DFT results

Calculations on ZnCdSiF8 (#8) with PET-MAD-S 1.6+D3(BJ) (machine-learned potential) (remark: doubtful: the cell and its end members may not have kept one structure) yield an excess enthalpy over a mechanical mixture of C2/m Zn2SiF8 and C2/m Cd2SiF8 of 6.887 meV per atom.